pristine (-111) facet of m-HfO2, recoil ejection of Hf from the surface, T = 0 K, cell area A = 1.31 nm², E_recoil = 17.38 eV, outward and ⊥ surface, Hf bound to 6 substrate O atoms, height −0.91 Å relative to the topmost atom, single trajectory / r2SCAN molecular dynamics / attractive force drawing Hf back to the surface after 143.48 fs: 3.39 eV/Å / attractive force drawing Hf back to the surface after 187.42 fs: 0.95 eV/Å / attractive force drawing Hf back to the surface after 246.3 fs: 0.55 eV/Å